When Ca2CuZn2As3 (P63/mmc) is calculated with DFT-HSE06, the calculated band gap is 0.83 eV.

When tetragonal Ca2Zr2O5Cl2 (I4/mmm) is calculated with DFT-HSE06, the calculated band gap is 5.59 eV.

We ran DFT-HSE06 on cubic Hg3ZnS4 (P-43m) and found that its calculated band gap is 1.04 eV.

When orthorhombic KTiTaO5 (Pnma) is calculated with DFT-HSE06, the calculated band gap is 4.77 eV.

We ran DFT-HSE06 on triclinic BiZrO4 (P-1) and found that its calculated band gap is 2.51 eV.

We ran HSE06 with spin-orbit coupling on LiCaSb (F-43m) and found that its calculated band gap is 1.02 eV.

When V2GaC (P63/mmc) is calculated with revTPSS, the calculated band gap is 0.00 eV.

We ran DFT-HSE06 on hexagonal La3BeScS7 (P6_3) and found that its calculated band gap is 1.96 eV.